Crystal & Symmetry & Theory & Remark & Excess enthalpy over a mechanical mixture of Pmm2 WMo₃Te₈ and Pmm2 WMo₃S₈ [meV atom⁻¹] \\
\hline
monoclinic WMo₃Te₂S₆ & No. 6 & PW91 & doubtful: it includes the strain energy of another functional's geometry & 18.39 \\